Calculated properties

the breaking of the silicon-silicon bond in Si(OH)₂F-SiH₃ (a molecular model of silicon) by liquid water (extra explicit H2O: 3, medium: pure water, mechanism: associative) was studied in ωB97M-V/SMD//B3LYP-D4 (remark: this method missed its lab check), where its electronic energy of the reactant complex relative to the separated reactants equals -38.6 kJ/mol, its electronic energy of the first transition state relative to the separated reactants (Si-O forms and H transfer) equals -1.2 kJ/mol, its electronic energy of the intermediate relative to the separated reactants (adduct) equals -9.0 kJ/mol, its electronic energy of the second transition state relative to the separated reactants (Si-Si breaks and 3 H transfers) equals 42.8 kJ/mol and its electronic energy of the product complex relative to the separated reactants equals -143.8 kJ/mol. Si–O bond cleavage in SiF₃-OSi(OH)₃ (a cluster model of SiO₂) by HF together with H₃O⁺ in aqueous solution (microsolvated by 3 additional H2O, c(preassociated etchant) = 1 mol/L, associative path) was studied in ωB97M-V/SMD//B3LYP-D4 (remark: this method missed its lab check), where its electronic energy of the reactant complex relative to the separated reactants equals -48.8 kJ/mol, its electronic energy of the first transition state relative to the separated reactants (Si-F forms) equals -37.8 kJ/mol, its electronic energy of the first intermediate relative to the separated reactants (adduct) equals -70.3 kJ/mol, its electronic energy of the second transition state relative to the separated reactants (Si-O forms) equals -42.4 kJ/mol, its electronic energy of the second intermediate relative to the separated reactants (adduct) equals -65.4 kJ/mol and its electronic energy of the third transition state relative to the separated reactants (H transfer) equals -53.3 kJ/mol. Within ωB97M-V/SMD//B3LYP-D4, Si-Si scission by H₂F₃⁻(aq) (Si model cluster: Si(SiH₃)₂(OH)-SiH₃) (3 additional explicit H₂O, etchant at 1 mol L⁻¹, associative reaction path) (remark: this method missed its lab check) is found to have an electronic energy of the reactant complex relative to the separated reactants of -42.3 kJ/mol, an electronic energy of the first transition state relative to the separated reactants (Si-F forms and 2 H transfers) of -5.9 kJ/mol, an electronic energy of the first intermediate relative to the separated reactants (adduct) of -21.8 kJ/mol, an electronic energy of the second transition state relative to the separated reactants (Si-Si breaks and H transfer) of 19.1 kJ/mol, an electronic energy of the second intermediate relative to the separated reactants (with the bond broken and a new group on the center) of 14.7 kJ/mol and an electronic energy of the third transition state relative to the separated reactants (Si-F forms and 5 H transfers) of 17.2 kJ/mol. the aqueous cleavage of the Si-O bond of Si(OH)2-O in the ring Si(OH)2O(SiH2O)2 (a cluster model of strained SiO2) by water (extra explicit H2O: 3, medium: pure water, mechanism: associative) was studied in ωB97M-V/SMD//B3LYP-D4 (remark: this method missed its lab check), where its electronic energy of the reactant complex relative to the separated reactants equals -41.0 kJ/mol, its electronic energy of the first transition state relative to the separated reactants (Si-O forms) equals -8.5 kJ/mol, its electronic energy of the first intermediate relative to the separated reactants (adduct) equals -10.9 kJ/mol, its electronic energy of the second transition state relative to the separated reactants (2 H transfers) equals 26.3 kJ/mol, its electronic energy of the second intermediate relative to the separated reactants (adduct) equals 21.2 kJ/mol and its electronic energy of the third transition state relative to the separated reactants (Si-O breaks and H transfer) equals 29.8 kJ/mol.